Calculations on α-quartz SiO2(10-10) with 7.6 vicinal silanols per nm², after adsorbing 3.1 HCl per nm² (1.31 nm² cell) with r2SCAN+rVV10 yield a mean Bader charge of added Cl bonded to 1 H of -0.45 e and a d_Cl-H (avg.), added Cl bound to 1 H of 1.336 Å.

Calculations on GaN(0001), with NH2 on three in four of the top Ga atoms and NH3 on the rest, after adsorbing 1.9 HF per nm² (1.05 nm² cell) with r2SCAN+rVV10 (remark: the polar slab has an unscreened field) yield a mean Bader charge of added H bonded to 1 N of 0.36 e and a d_H-N (avg.), added H bound to 1 N of 1.013 Å.

Calculations on the clean (2×2) adatom-reconstructed Si(111) surface, with rest atoms, after uptake of 3.9 F atoms/nm² (1.53 nm² cell) with r2SCAN+rVV10 yield a mean Bader charge of added F bonded to 1 Si of -0.88 e and a d_F-Si (avg.), added F bound to 1 Si of 1.604 Å.

Calculations on F-covered Cu(100) at a coverage of 15.8 F atoms/nm², starting from the clean surface (1.01 nm² cell) with r2SCAN+rVV10 (remark: a rebuilt layer, which a real surface needn't reach) yield a mean q_Bader of added F (bound to 3 Cu, at least one of them > 0.6 Å above the F) of -0.72 e and a mean F–Cu bond distance for added F coordinated to 3 Cu and lying more than 0.6 Å below at least one of them of 2.040 Å.

With r2SCAN+rVV10, we obtain for hydroxylated α-Al2O3(1-102), with 4.1 terminal OH and 4.1 bridging OH per nm², after adsorbing 3.3 HF per nm² (1.22 nm² cell) (remark: the starting surface has a lower form) a mean Bader charge of added F bonded to 1 Al of -0.88 e and a d_F-Al (avg.), added F bound to 1 Al of 1.775 Å.

With r2SCAN+rVV10, we obtain for InP(110) + 10.9 I/nm² (adsorbed on the bare surface) (1.47 nm² cell) (remark: a rebuilt layer, which a real surface needn't reach) a mean Bader charge of added I bonded to 2 In of -0.42 e and a d_I-In (avg.), added I bound to 2 In of 2.958 Å.